compound, system, theory, remark, stable defect charge from VBM to CBM of amorphous InGaZnO4 [e]
substitutional C on an O site near the amorphous HfO2/amorphous InGaZnO4 interface, "1.0 Å deep in a-InGaZnO4, measured from interface 2", r2SCAN, one site in one model; shallow levels aren't counted; includes a wider rearrangement of the stack, 6
substitutional Ti on an Al site near the amorphous Al2O3/amorphous InGaZnO4 interface, "1.3 Å deep in a-Al2O3, measured from interface 1", TASK, one site in one model; shallow levels aren't counted, 1
interstitial Na near the interface of amorphous SiO2 on amorphous InGaZnO4, "1.7 Å into the amorphous SiO2 from interface 2, bonded to 5 O at charge +1", r2SCAN, one site in one model; shallow levels aren't counted, 1